Simulation summary

| Crystal | System | Method | Magnetic moment at the Mn solute site [μB] |
|---|---|---|---|
| Mn substituting for Ni at the Σ3 (111)[1-10] symmetric tilt grain boundary in CsCl-type NiAl | 7.04 solute atoms per nm² | DFT (LDA) | 2.35 |